DFT results

compound	system	method	remark	result
SiO2(101) (α-cristobalite, 4.9 single silanols/nm²)	band of the torsion of OH bonded to Si (one mode per cell) at the reacting site after the step O-HfCl3* + iPrOH → O-HfCl2(OiPr)* + HCl (earlier: HfCl4 binds at O-H and loses Cl as HCl), 1.6 nm² surface cell	r²SCAN+rVV10	not checked against measurements; the product may have lower forms	infrared intensity (per cell, field normal to the surface) 2.8 km/mol
bare Ir(111)	band of the up-and-down vibration of H bonded to three Ir (one mode per cell) at the reacting site after the step SiHMe3 → SiMe3* + H*, 1.0 nm² cell	r²SCAN+rVV10	not checked against measurements; the product may have lower forms	infrared intensity (per cell, field normal to the surface) 0.0 km/mol
clean W(110)	band of the symmetric Mo-C stretch of C bonded to Mo and O (one mode per cell) at the reacting site after the step Mo(CO)6 → Mo(CO)5* + CO*, 1.1 nm² surface cell	rev-vdW-DF2	not checked against measurements; the product may have lower forms	infrared intensity (per cell, field normal to the surface) 5.4 km/mol
α-Al2O3(0001) (hydroxylated, bridging OH: 15.3 nm⁻²)	band of the bend of OH bonded to two Al (the highest in wavenumber of 3 such; one mode per cell) at the reacting site after the step O-SiMe3* + Al2Me6 → O-Al2Me5* + SiMe4 (earlier: SiMe3(NMe2) binds at O-H and loses NMe2 as HNMe2), 1.4 nm² surface cell	DFT-PBEsol	not checked against measurements; the product may have lower forms; rough, from few k-points	infrared intensity (per cell, summed over both in-plane directions) 29 km/mol
NH2/NH-terminated β-Si3N4(0001) (6.0 NH2 nm⁻², 6.0 NH nm⁻²)	band of the symmetric N-H stretch of weakly hydrogen-bonded NH2 bonded to Hf and Si (one mode per cell) at the reacting site after the step N-H* + Hf(NMe2)4 → N-Hf(NMe2)3* + HNMe2, 1.5 nm² surface cell	rev-vdW-DF2	not checked against measurements; the product may have lower forms	infrared intensity (per cell, field normal to the surface) 0.0 km/mol
Si(100)-(2×1), with one H on each dimer atom	band of the antisymmetric C-H stretch of CH2 bonded to two C (mixed with the antisymmetric C-H stretch of CH2 bonded to C and Si; one mode per cell) at the reacting site after the step Si-H* + Si(nPr)(OMe)3 → Si-Si(nPr)(OMe)2* + MeOH, 1.2 nm² cell	r²SCAN+rVV10	not checked against measurements; the product may have lower forms	infrared intensity (per cell, field normal to the surface) 0.7 km/mol
Ru(0001) surface with a (2×2) overlayer of O in hcp hollows at 0.25 ML coverage	band of the rock of CH3 bonded to N (mixed with the antisymmetric N-C stretch of CH3 bonded to N; the 3rd highest in wavenumber of 3 such; one mode per cell) at the reacting site after the step Hf(NMe2)4 → Hf(NMe2)3* + NMe2*, 1.0 nm² surface cell	r²SCAN+rVV10	not checked against measurements; the product may have lower forms	infrared intensity (per cell, field normal to the surface) 0.0 km/mol
a-InGaZnO4 with 6.9 surface OH sites per nm²	band of the Si-H stretch of SiH3 bonded to O (the 2nd highest in wavenumber of 3 such; one mode per cell) at the reacting site after the step O-H* + SiH3(NiPr2) → O-SiH3* + HNiPr2, 1.2 nm² surface cell	r²SCAN+rVV10	not checked against measurements; one small patch, and a learned potential made the glass; the product may have lower forms	infrared intensity (per cell, field normal to the surface) 32 km/mol
bare Mo(110)	band of the C-C stretch of CH bonded to two C and Mo (mixed with the bend of CH bonded to two C and Mo; bend of CH bonded to two C and two Mo; the 3rd highest in wavenumber of 3 such; one mode per cell) at the reacting site after the step aniline → NHPh* + H* (aniline dissociates at a bond to H), 1.1 nm² cell	rev-vdW-DF2	not checked against measurements; the product may have lower forms	infrared intensity (per cell, field normal to the surface) 0.8 km/mol
bare Al(111)	band of the rock of CH3 bonded to N (the 2nd highest in wavenumber of 4 such; one mode per cell) at the reacting site after the step SiMe3(NMe2) → SiMe3* + NMe2*, 1.1 nm² cell	DFT-PBEsol	not checked against measurements; the product may have lower forms	infrared intensity (per cell, field normal to the surface) 0.7 km/mol
OH-terminated monoclinic HfO2(001) (7.6 bridging OH nm⁻²)	band of the antisymmetric Hf-O stretch of O bonded to three Hf (mixed with the skeletal bend at Hf bonded to Cl and four O; Hf-O stretch of O bonded to two Hf; the 2nd highest in wavenumber of 3 such; one mode per cell) at the reacting site after the step O-H* + (O)2HfCl2* → (O)3HfCl* + HCl (earlier: HfCl4 binds at O-H and loses Cl as HCl, then the grafted group loses Cl as HCl to another O-H; one surface proton had also moved), 1.1 nm² surface cell	rev-vdW-DF2	not checked against measurements; the product may have lower forms; less sure, as it couples to atoms that were held	infrared intensity (per cell, field normal to the surface) 0.6 km/mol
(110) face of zinc-blende ZnS covered with one H2S per outermost zinc atom, with one in three molecules dissociated into SH and H	band of the scissor of SH2 bonded to Zn (4 modes per cell), 1.2 nm² surface cell	r²SCAN+rVV10	not checked against measurements	infrared intensity (per cell, field normal to the surface) 3.1 km/mol
GaAs(100)-(2×2), ending in As-S pairs	band of the As-S stretch of S bonded to As and two Ga (one mode per cell), 1.3 nm² surface cell	DFT-PBEsol	not checked against measurements; rough, from few k-points	infrared intensity (per cell, summed over both in-plane directions) 2.5 km/mol
fully passivated Ge(100)-2×1 with one SH on each dimer atom along one side of the row and one H on each along the other	band of the Ge-S stretch of S bonded to Ge and Hf (mixed with the Hf-S stretch of S bonded to Ge and Hf; one mode per cell) at the reacting site after the step S-H* + Hf(NMe2)4 → S-Hf(NMe2)3* + HNMe2, 1.3 nm² surface cell	DFT-PBEsol	not checked against measurements; the product may have lower forms; rough, from few k-points	infrared intensity (per cell, summed over both in-plane directions) 7.5 km/mol
clean Rh(111)	band of the symmetric Rh-O stretch of O bonded to three Rh (2 modes per cell) at the reacting site after the step O2 → O* + O* (O2 dissociates at its O-O bond), 1.0 nm² surface cell	rev-vdW-DF2	not checked against measurements; the product may have lower forms	infrared intensity (per cell, field normal to the surface) 9.4 km/mol
clean Cu(110)	band of the Mo-Cl stretch of Cl bonded to Cu and Mo (one mode per cell) at the reacting site after the step MoO2Cl2 → MoO2Cl* + Cl*, 1.1 nm² surface cell	rev-vdW-DF2	not checked against measurements; the product may have lower forms	infrared intensity (per cell, field normal to the surface) 6.4 km/mol